Computed values

We ran rev-vdW-DF2 on tetragonal Co3Zn (space group P4/mmm) and found that its lowest optical phonon frequency at Γ (imaginary shown as negative) is 137.8 cm⁻¹.
When rhombohedral MgLu2GeO6 (space group R3) (lattice parameters set to MgIn2GeO6 values) is calculated with DFT-PBEsol, the lowest optical phonon frequency at Γ (imaginary shown as negative) is 126.4 cm⁻¹, the relative permittivity ε_r (electronic contribution, averaged over directions) is 4.152, the directionally averaged long-wavelength refractive index is 2.038 and the refractive index difference n_e − n_o is -0.032.
We ran DFT-r2SCAN on tetragonal PtNi5 (space group P4/mmm) (lattice parameters set to CoNi5 values) and found that its lowest optical phonon frequency at Γ (imaginary shown as negative) is 89.95 cm⁻¹.
When orthorhombic LaCo3Pd2 (space group Cmmm) (-2% axial strain in the [010] direction) is calculated with DFT-PBEsol, the lowest optical phonon frequency at Γ (imaginary shown as negative) is 73.23 cm⁻¹.
We ran DFT-PBEsol on Pb2SnSTe2 (space group P3m1) (+0.8% biaxial strain in the (0001) plane) and found that its lowest optical phonon frequency at Γ (imaginary shown as negative) is 17.46 cm⁻¹.
When rhombohedral Cd4SSeTe2 (space group R3m) (biaxial ε_∥ = +0.5%, (0001) plane) is calculated with Stillinger-Weber (force field), the lowest optical phonon frequency at Γ (imaginary shown as negative) is 41.78 cm⁻¹.
We ran r²SCAN+D3(BJ) on zinc-blende MgSe (space group F-43m) (+3% biaxial strain in the (001) plane) and found that its lowest optical phonon frequency at Γ (imaginary shown as negative) is 261.9 cm⁻¹, its relative permittivity ε_r (electronic contribution, averaged over directions) is 4.263, its directionally averaged long-wavelength refractive index is 2.065 and its refractive index difference n_e − n_o is -0.013. In experiments on unstrained MgSe (phase not stated), the refractive index is 2.44 (at 589 nm). In experiments on unstrained MgSe (rock-salt, Fm-3m), the electronic permittivity is 5.95.
When In4AsPBi2 (space group I-4) is calculated with PET-MAD-S 1.6 (machine-learned potential), the lowest optical phonon frequency at Γ (imaginary shown as negative) is 37.34 cm⁻¹.
When TaRe2MoP4 (space group P3m1) is calculated with DFT-PBEsol, the lowest optical phonon frequency at Γ (imaginary shown as negative) is 90.81 cm⁻¹.
We ran DFT-r2SCAN on Ta3Cu2 (space group I4/mmm) (at 4 GPa) and found that its lowest optical phonon frequency at Γ (imaginary shown as negative) is 101.0 cm⁻¹.
When cubic In3Ga (space group Pm-3m) is calculated with PET-OMAD-S (machine-learned potential), the lowest optical phonon frequency at Γ (imaginary shown as negative) is 49.65 cm⁻¹.
When CaCuRuGe2 (space group I-4m2) is calculated with DFT-r2SCAN, the lowest optical phonon frequency at Γ (imaginary shown as negative) is 120.7 cm⁻¹.
We ran DFT-PBEsol on K2NiF4-type Rb2MgF4 (space group I4/mmm) and found that its lowest optical phonon frequency at Γ (imaginary shown as negative) is 79.64 cm⁻¹, its relative permittivity ε_r (electronic contribution, averaged over directions) is 2.180, its directionally averaged long-wavelength refractive index is 1.476 and its refractive index difference n_e − n_o is -0.006.
We ran DFT-r2SCAN on cubic SnPd2Cu (space group Fm-3m) and found that its lowest optical phonon frequency at Γ (imaginary shown as negative) is 123.3 cm⁻¹.
When LiPd2Si (space group Fm-3m) is calculated with DFT-HSE06, the lowest optical phonon frequency at Γ (imaginary shown as negative) is 139.3 cm⁻¹.
When monoclinic Si6GeCSn4 (space group C2) (biaxial ε_∥ = -1.2%, (001) plane) is calculated with PET-MAD-S 1.6 (machine-learned potential), the lowest optical phonon frequency at Γ (imaginary shown as negative) is 79.88 cm⁻¹.